Calculations on the Fe-Co-Rh compound Fe7CoRh6 [R-3, no. 148] (transition: Curie) with r2SCAN linear response yield a mean-field Curie temperature by linear response of 1635 K, a Curie-Weiss temperature by linear response of 1199 K and a magnon bandwidth by linear response of 865 meV.